Calculated properties

Hf₂PbGeO₈ [Cmm2, No. 35] by PBEsol -> m_h* (harmonic average over directions) 1.913 m₀, G_H 90.15 GPa, polycrystalline Young's modulus (Hill) 234.7 GPa, ν_VRH 0.302, longitudinal sound velocity v_l (polycrystalline) 6.020 km s⁻¹
NbSnS₂Se₂ [P-3m1, No. 164] by LDA -> mean density of states in a window of roughly ±0.2 eV centred on E_F 0.345 states/eV per atom
TiNb₂CN₂ [Amm2, No. 38] by r2SCAN -> calculated density 7.056 g/cm^3, average nearest-neighbor distance 2.209 Å, a-axis length 2.809 Å, b 8.907 Å, cell parameter along the c axis 5.149 Å, average Ti-site bond length (6 nearest neighbors) 2.207 Å
Sn3Ge3Si2 [P3m1] by r2SCAN (remark: without LO-TO splitting) -> maximum zone-center phonon frequency (no LO-TO splitting) 439 1/cm
In₂Te [Cmcm, No. 63], -1% biaxial strain in the (100) plane by PBEsol (remark: without LO-TO splitting) -> maximum zone-center phonon frequency (no LO-TO splitting) 113 1/cm
Pb2Ge3 [R-3m] by PBEsol -> E_form 0.2 eV per atom
ReIr5 [Cmmm] by rev-vdW-DF2 -> mean density of states in a window of roughly ±0.4 eV centred on E_F 0.774 states/eV per atom
TlInSeCl₆ [I-4, No. 82], -1.6% uniaxial strain along [001] by LDA -> volume 24 Å3/atom